Aea2 Si2CN4(100) on a Fm-3m PbTe(100) substrate, lattice match 2; r2SCAN+rVV10 with HSE06 band edges; VBO (film − the substrate) -2.67 eV; CBO (film − the substrate) 2.71 eV
Fm-3m Mg2Si(111) on a R-3m GeSb2Te4(0001) substrate, lattice match 2; r2SCAN+rVV10 with HSE06 band edges; VBO (film − the substrate) 0.380 eV; CBO (film − the substrate) 0.690 eV
F-43m CdTe(100) on a Fm-3m CaTe(100) substrate, lattice match 2; r2SCAN+rVV10 with HSE06 band edges; VBO (film − the substrate) 0.247 eV; CBO (film − the substrate) -0.486 eV
Pnma TcP3(100) on R-3m CuGaO2(11-20); r2SCAN+rVV10 with HSE06 band edges; VBO (film − the substrate) 0.277 eV; CBO (film − the substrate) -1.21 eV